formula & symmetry & case & method & result \\
\hline
ordered Rb$_{0.5}$Na$_{2.5}$As & No. 71 & -0.5% equibiaxial strain in (010) & PET-OMat-S (machine-learned potential) & energy relative to the unstrained structure 0.162 meV per atom; mean in-plane normal stress in the tension-positive convention -0.156 GPa \\
Al3 Ni1 Y1 & No. 62 & ε_[010] = +1.5%, uniaxial & PET-OMAD-S (machine-learned potential) & energy relative to the unstrained structure 1.666 meV per atom; applied uniaxial stress (σ > 0 for tension) 2.074 GPa \\
Al1 C2 Hf4 Se1 & No. 187 & +1.5% equibiaxial strain in (0001) & PET-MAD-S 1.6 (machine-learned potential) & energy relative to the unstrained structure 6.484 meV per atom; mean in-plane normal stress in the tension-positive convention 4.273 GPa \\
Hg5 S2 Te4 Zn1 & No. 156 & ε_[1$\bar{1}$00] = -1%, uniaxial & PET-OMat-S (machine-learned potential) & energy relative to the unstrained structure 0.355 meV per atom; applied uniaxial stress (σ > 0 for tension) -0.373 GPa \\
Co1 Fe6 Mn3 Ni6 & No. 107 & ε_[001] = +3%, uniaxial & MACE-MPA-0 (machine-learned potential) & energy relative to the unstrained structure 4.569 meV per atom; applied uniaxial stress (σ > 0 for tension) 4.360 GPa \\
MnCoNi14 & Amm2 & -1.2% uniaxial strain along [010] & PET-OMat-S (machine-learned potential) & energy relative to the unstrained structure 1.300 meV per atom; applied uniaxial stress (σ > 0 for tension) -3.255 GPa \\
Ba3Sr2CaPd3Ag3 & C2 & -1% biaxial strain in the (100) plane & MACE-MPA-0 (machine-learned potential) & energy relative to the unstrained structure 1.116 meV per atom; mean in-plane normal stress in the tension-positive convention -0.582 GPa \\
Na2 O1 & No. 227 & +2% equibiaxial strain in (111) & r²SCAN & energy relative to the unstrained structure 2.065 meV per atom; mean in-plane normal stress in the tension-positive convention 0.412 GPa \\
Ge2N2O & Cmc21 & +2.25% shear strain between [100] and [010] & MACE-MPA-0+D3(BJ) (machine-learned potential) & energy relative to the unstrained structure 0.725 meV per atom; shear stress τ 0.755 GPa \\
I1 Li6 O5 P1 & No. 216 & (001)-plane biaxial strain: +3%, cell clamped out of plane & MACE-MPA-0 (machine-learned potential) & energy relative to the unstrained structure 8.691 meV per atom; mean in-plane normal stress in the tension-positive convention 3.582 GPa \\
Au3 Pd1 Sr4 & No. 25 & ε_[001] = +1.5%, uniaxial & r²SCAN & energy relative to the unstrained structure 0.925 meV per atom; applied uniaxial stress (σ > 0 for tension) 0.714 GPa \\
ordered MgSe$_{0.5}$S$_{0.5}$ & No. 115 & ε_[100] = -1%, uniaxial & SevenNet-l3i5 (machine-learned potential) & energy relative to the unstrained structure 0.390 meV per atom; applied uniaxial stress (σ > 0 for tension) -0.499 GPa \\
m-ZrO$_2$ & - & +4.5% shear deformation between [010] and [100] & r²SCAN & energy relative to the unstrained structure 9.775 meV per atom; shear stress τ 5.850 GPa \\
Ge4 Ir1 Ni4 Pd1 Si2 & No. 107 & (100)-plane biaxial strain: +2.4%, cell clamped out of plane & MACE-MPA-0 (machine-learned potential) & energy relative to the unstrained structure 13.04 meV per atom; mean in-plane normal stress in the tension-positive convention 5.719 GPa \\
A-Gd$_2$O$_3$ & - & -1.6% equibiaxial strain in (11$\bar{2}$0) & PET-OMat-S (machine-learned potential) & energy relative to the unstrained structure 4.153 meV per atom; mean in-plane normal stress in the tension-positive convention -2.826 GPa \\
C4H10N2O2 & Pnma & +0.8% biaxial strain in the (100) plane & SevenNet-l3i5+D3(BJ) (machine-learned potential) & energy relative to the unstrained structure 0.173 meV per atom; mean in-plane normal stress in the tension-positive convention 0.359 GPa \\